{"formula": "Sc6GaAs2", "sg": "P-62m", "xc": "r2SCAN", "net magnetization [μB per atom]": 0.67}
{"formula": "Co2MnTi3(PO4)6", "sg": "P1", "xc": "r2SCAN+U", "net magnetization [μB per atom]": 0.00}